{"compound": "C solute at the fcc Ir Σ3 (112)[1-10] STGB", "system": "interstitial segregant, 1.38 atoms/nm² of boundary", "method": "LAK + Landauer transport", "remark": "the same calculation in r2SCAN missed its lab check on pure metals' clean boundaries; may not be converged", "specific resistance added to the clean boundary's [fΩ m²]": -0.025, "specific resistance [fΩ m²]": 0.578, "mean electron reflection probability [%]": 53.1, "Landauer conductance per area [×10¹⁵ S/m²]": 0.9194}
{"compound": "Σ7 (321) symmetric tilt boundary about [-111] in CsCl-type RuAl with phosphorus in place of aluminum", "system": "GB solute coverage = 3.0 atoms nm⁻²", "method": "PBEsol + Landauer transport", "remark": "the same calculation in r2SCAN missed its lab check on pure metals' clean boundaries; may not be converged", "specific resistance added to the clean boundary's [fΩ m²]": -0.080, "specific resistance [fΩ m²]": 0.993, "mean electron reflection probability [%]": 57.6, "Landauer conductance per area [×10¹⁵ S/m²]": 0.5801}
{"compound": "Sn-decorated Σ3 (111)[1-10] STGB of BCC W", "system": "substitutional (W replaced), solute loading 5.75 atoms per nm²", "method": "r2SCAN + Landauer transport", "remark": "this method missed its lab check on pure metals' clean boundaries; may not be converged", "specific resistance added to the clean boundary's [fΩ m²]": 0.62, "specific resistance [fΩ m²]": 2.09, "mean electron reflection probability [%]": 63.9, "Landauer conductance per area [×10¹⁵ S/m²]": 0.3048}
{"compound": "Sn at the Σ9 (221)[1-10] symmetric tilt grain boundary in bcc Mo", "system": "substitutional (Mo replaced), solute loading 1.12 atoms per nm²", "method": "PBEsol + Landauer transport", "remark": "the same calculation in r2SCAN missed its lab check on pure metals' clean boundaries; may not be converged", "specific resistance added to the clean boundary's [fΩ m²]": -0.007, "specific resistance [fΩ m²]": 0.839, "mean electron reflection probability [%]": 50.9, "Landauer conductance per area [×10¹⁵ S/m²]": 0.6075}
{"compound": "Zn substituting for Cu at the Σ5 (310)[001] symmetric tilt grain boundary in θ-CuAl2", "system": "GB solute coverage = 2.2 atoms nm⁻²", "method": "LAK + Landauer transport", "remark": "the same calculation in r2SCAN missed its lab check on pure metals' clean boundaries; may include another fault beside the boundary; the solute hardly binds there; the solute's site lies off the boundary plane; may not be converged", "specific resistance added to the clean boundary's [fΩ m²]": 0.030, "specific resistance [fΩ m²]": 0.554, "mean electron reflection probability [%]": 33.5, "Landauer conductance per area [×10¹⁵ S/m²]": 0.6047}
{"compound": "fluorine at the Σ17 (410)[001] symmetric tilt grain boundary in fcc copper", "system": "substitutional (Cu replaced), solute loading 1.26 atoms per nm²", "method": "r2SCAN + Landauer transport", "remark": "this method missed its lab check on pure metals' clean boundaries; may not be converged", "specific resistance added to the clean boundary's [fΩ m²]": 0.115, "specific resistance [fΩ m²]": 0.245, "mean electron reflection probability [%]": 21.7, "Landauer conductance per area [×10¹⁵ S/m²]": 0.8883}
{"compound": "fluorite CoSi2 Σ5 (310)[001] symmetric tilt grain boundary with Mn replacing Co", "system": "GB solute coverage = 1.12 atoms nm⁻²", "method": "PBEsol + Landauer transport", "remark": "the same calculation in r2SCAN missed its lab check on pure metals' clean boundaries; a lower structure may exist; what a magnetic solute adds depends strongly on the functional; may not be converged", "specific resistance added to the clean boundary's [fΩ m²]": 0.14, "specific resistance [fΩ m²]": 2.37, "mean electron reflection probability [%]": 65.7, "Landauer conductance per area [×10¹⁵ S/m²]": 0.2771}
{"compound": "Co substituting for Al at the Σ11 (113)[1-10] symmetric tilt grain boundary of L1₂ Al3Sc", "system": "GB solute coverage = 1.81 atoms nm⁻²", "method": "r2SCAN + Landauer transport", "remark": "this method missed its lab check on pure metals' clean boundaries; the solute hardly binds there; the solute's site lies off the boundary plane; what a magnetic solute adds depends strongly on the functional; the functionals differ on the solute's moment; may not be converged", "specific resistance added to the clean boundary's [fΩ m²]": 0.11, "specific resistance [fΩ m²]": 1.85, "mean electron reflection probability [%]": 51.4, "Landauer conductance per area [×10¹⁵ S/m²]": 0.2783}
{"compound": "Σ = 13 (510)[001] symmetrical tilt grain boundary decorated with silicon in face-centred cubic Al", "system": "substitutional (Al replaced), solute loading 2.46 atoms per nm²", "method": "LAK + Landauer transport", "remark": "the same calculation in r2SCAN missed its lab check on pure metals' clean boundaries; may not be converged", "specific resistance added to the clean boundary's [fΩ m²]": -0.016, "specific resistance [fΩ m²]": 0.289, "mean electron reflection probability [%]": 29.2, "Landauer conductance per area [×10¹⁵ S/m²]": 1.012}
{"compound": "Σ7 (321) symmetric tilt boundary about [-111] in CsCl-type NiAl with copper in place of aluminum", "system": "GB solute coverage = 1.09 atoms nm⁻²", "method": "r2SCAN + Landauer transport", "remark": "this method missed its lab check on pure metals' clean boundaries; may not be converged; the boundary changed form in its last relaxation", "specific resistance added to the clean boundary's [fΩ m²]": 0.022, "specific resistance [fΩ m²]": 0.761, "mean electron reflection probability [%]": 44.3, "Landauer conductance per area [×10¹⁵ S/m²]": 0.5815}
{"compound": "Mn substituting for Ni at the (011) twin boundary in MnP-type NiSi", "system": "1.51 solute atoms per nm²", "method": "PBEsol + Landauer transport", "remark": "the same calculation in r2SCAN missed its lab check on pure metals' clean boundaries; what a magnetic solute adds depends strongly on the functional; the functionals differ on the solute's moment; may not be converged", "specific resistance added to the clean boundary's [fΩ m²]": 0.13, "specific resistance [fΩ m²]": 1.91, "mean electron reflection probability [%]": 52.1, "Landauer conductance per area [×10¹⁵ S/m²]": 0.2730}
{"compound": "Ru at the Σ7 (321)[-111] symmetric tilt grain boundary in fcc Rh", "system": "substituting for Rh, 1.23 solute atoms per nm²", "method": "LAK + Landauer transport", "remark": "the same calculation in r2SCAN missed its lab check on pure metals' clean boundaries; may not be converged", "specific resistance added to the clean boundary's [fΩ m²]": 0.014, "specific resistance [fΩ m²]": 0.509, "mean electron reflection probability [%]": 54.2, "Landauer conductance per area [×10¹⁵ S/m²]": 1.066}
{"compound": "F at the (20-21)[1-210] symmetric tilt grain boundary in hcp Ru", "system": "substituting for Ru, 4.18 solute atoms per nm²", "method": "PBEsol + Landauer transport", "remark": "the same calculation in r2SCAN missed its lab check on pure metals' clean boundaries; the solute changed the boundary's structure; may not be converged", "specific resistance added to the clean boundary's [fΩ m²]": 0.26, "specific resistance [fΩ m²]": 0.732, "mean electron reflection probability [%]": 52.2, "Landauer conductance per area [×10¹⁵ S/m²]": 0.7133}
{"compound": "Mg substituting for Si at the (131) twin boundary in C54 TiSi2", "system": "2.74 solute atoms per nm², with a the shortest axis and c the longest", "method": "LAK + Landauer transport", "remark": "the same calculation in r2SCAN missed its lab check on pure metals' clean boundaries; may not be converged", "specific resistance added to the clean boundary's [fΩ m²]": -0.13, "specific resistance [fΩ m²]": 1.77, "mean electron reflection probability [%]": 52.7, "Landauer conductance per area [×10¹⁵ S/m²]": 0.2971}